First-principles data

Within HISS, H interstitial near the interface between HfO2 and In-terminated InAs(001) (4.7 Å into the amorphous HfO2 from interface 2, the lower cation-terminated (001) face of InAs against HfO2, bonded to 1 O at charge +1, bonded to 2 Hf at charge -1) (remark: one site in one model; shallow levels aren't counted) is found to have a stable charge across the gap of InAs of 1 e.
Within r2SCAN, a •In≡As2O dangling bond with an added Cl, near the Al2O3/InAs(001) interface with In termination (bottom cation-terminated (001) InAs/Al2O3 interface #2, site 0.5 Å into InAs) (remark: one site in one model; shallow levels aren't counted; a lower structure may be missing; includes a wider rearrangement of the stack) is found to have a stable charge across the gap of InAs of 0.00 e.